Calculated properties

compound  space group  case  method  strain-induced change in total energy [meV per atom]  mean in-plane stress (negative in compression) [GPa]
In4SSe2Te  Cm  (100) plane strained biaxially by -3%  rVV10  12.47  -2.228